{"compound": "gamma-Al4Cu9", "system": "neutral aluminum monovacancy (11-fold site), 52-atom cell, Al-rich", "method": "r2SCAN+D4", "remark": "doubtful", "E_f [eV]": 2.42}
{"compound": "(110) AuPdZr4 surface", "space_group": "P4/mmm, No. 123", "system": "4.7 Å film", "method": "HSE06", "remark": "doubtful: it includes the strain energy of another functional's geometry", "surface formation energy [J/m²]": 1.79}
{"compound": "Ba2Au4Ga3Sb", "space_group": "C222", "system": "La substituting for Ba, 1 in 6", "method": "PBEsol", "ΔE_sub [eV]": -0.21}
{"compound": "(010) Al2HfPd8 surface", "space_group": "Immm, No. 71", "system": "10.3 Å film", "method": "vdW-DF-cx", "remark": "doubtful: it includes the strain energy of another functional's geometry", "surface formation energy [J/m²]": 2.24}
{"compound": "LaOSe", "space_group": "Cmce, No. 64", "method": "HSE06@PBE", "theoretical VBM–CBM gap [eV]": 1.17}
{"compound": "Cr2F8MnZn", "space_group": "C2/m, No. 12", "method": "HISS", "remark": "not the ground state", "net spin moment [Bohr magnetons per atom]": 1.08}
{"compound": "Al4FeGe2Y2", "space_group": "I4/mmm, No. 139", "method": "HSE06", "N(E) within ~0.4 eV of E_F [states/eV per atom]": 0.295}
{"compound": "Ag3Ba4Cu", "space_group": "Pmm2, No. 25", "system": "neutral barium monovacancy (next to 3 Ag and 4 Cu), 32-atom cell", "method": "vdW-DF2", "N(E) within ~0.4 eV of E_F [states/eV per atom]": 0.753}
{"compound": "(100) Fe7Mn surface", "space_group": "I4/mmm, No. 139", "system": "7.9 Å film", "method": "vdW-DF2", "work function Φ [eV]": 4.67}
{"compound": "Sn2GeSeTe2", "space_group": "P3m1", "system": "Bi substituting for Se (next to 6 Sn), 1 in 6", "method": "LDA", "theoretical widest gap in the density of states around E_F [eV]": 0.236, "theoretical HOMO-LUMO gap [eV]": 0.000}
{"compound": "Ba3Si4Zn4", "space_group": "Immm, No. 71", "method": "AM05", "N(E) within ~0.4 eV of E_F [states/eV per atom]": 0.333}
{"compound": "GaNTi2", "space_group": "P6_3/mmc, No. 194", "system": "gallium-site gold, 1 in 8", "method": "HSE06", "N(E) within ~0.4 eV of E_F [states/eV per atom]": 0.318}
{"compound": "Cr2MoN4Nb", "space_group": "P3m1, No. 156", "system": "neutral chromium monovacancy (site 2 of 2), 32-atom cell, from the pure elements", "method": "r2SCAN+rVV10", "remark": "doubtful: the cells may be in different spin or electronic states, so their differences needn't come from the stated change", "E_f [eV]": -1.26}
{"compound": "(101) BaFe2Se4 surface", "space_group": "I4/m, No. 87", "system": "8.6 Å film", "method": "PBEsol", "remark": "not the ground state; doubtful", "work function Φ [eV]": 4.73}
{"compound": "(11-20) Pb3S2Se3Sn2 surface", "space_group": "R3m, No. 160", "system": "4.2 Å film", "method": "r2SCAN", "ionization potential (IP) [eV]": 4.81}
{"compound": "(0001) Co3V surface", "space_group": "R-3m, No. 166", "system": "8.0 Å film", "method": "r2SCAN", "remark": "doubtful", "⟨d_NN⟩ [angstrom]": 2.428, "film thickness measured between the outermost atomic centers [angstrom]": 6.053, "shortest interatomic distance [angstrom]": 2.421}